Task: estimate the TPSS result for RuCoSi4 (space group R-3m) (remark: doubtful: it includes the strain energy of another functional's geometry).
Answer: formation energy -0.35 eV per atom

Task: estimate the DFT (PBEsol) result for kesterite Ag2ZnSiS4 (-3% equibiaxial strain in (001)).
Answer: theoretical band gap 1.66 eV
In the lab, unstrained Ag2ZnSiS4 (monoclinic, Pc) shows a band gap of 3.28 eV (direct).